Simulation summary

PBE0-D3(BJ) on r2SCAN+rVV10 geometries gives the reaction Si-C + H2O → Si-OH + H-C of one molecule with one Si-C bond in hydrogenated amorphous silicon carbonitride (SiCN:H) with 39% H (modelled as Si36N22C28H54) (at one 1.92 Å bond picked for a low transition state, with the attacked Si bonded to 2 N and 2 C, and the leaving C to 1 H and 3 Si at angles of 93°, 102° and 146° to the bond) (remark: the glass is a bond-switching model) a computed gap of the cell at Γ (before the molecule comes) of 5.49 eV, a computed gap of the cell at Γ (with the molecule beside it, before it reacts) of 5.42 eV, a computed gap of the cell at Γ (at the transition state) of 5.45 eV and a computed gap of the cell at Γ (in the product) of 5.47 eV.
PBE0-D3(BJ) on r2SCAN+rVV10 geometries predicts that the reaction Al-O + HCl → Al-Cl + H-O of one molecule with one Al-O bond in amorphous Al2O3 (at one 1.83 Å bond picked as typical, with the attacked Al bonded to 5 O, and the leaving O to 3 Al at angles of 98° and 107° to the bond) (remark: a learned potential made the glass; the molecule falls apart with no barrier; the attacked bond doesn't fully break) has a computed gap of the cell at Γ (in the product) of 5.88 eV.
r2SCAN+rVV10 predicts that the reaction Si-N + HF → Si-F + H-N of one molecule with one Si-N bond in SiN:H (Si-rich, amorphous, H content 13 at.%, model Si52N56H16) (local geometry of one bond chosen for a low-lying saddle point: length 1.75 Å, target Si attached to 3 N and 1 Si, departing N attached to 3 Si at 113° and 116° relative to the bond) (remark: the glass is a bond-switching model; the attacked bond doesn't fully break) has a computed gap of the cell at Γ (at the transition state) of 2.65 eV and a computed gap of the cell at Γ (in the product) of 2.64 eV.
PBE0-D3(BJ) on r2SCAN+rVV10 geometries predicts that the reaction Si-C + HF → Si-F + H-C of one molecule with one Si-C bond in amorphous SiBCN with 8% H (modelled as Si28B24N54C8H10) (at one 1.77 Å bond picked for a low product, with the attacked Si bonded to 2 N and 1 C, and the leaving C to 1 B and 2 Si at angles of 110° and 117° to the bond) (remark: the glass is a bond-switching model; this glass's gap and easiest reactions may be those of defects) has a computed gap of the cell at Γ (before the molecule comes) of 4.09 eV.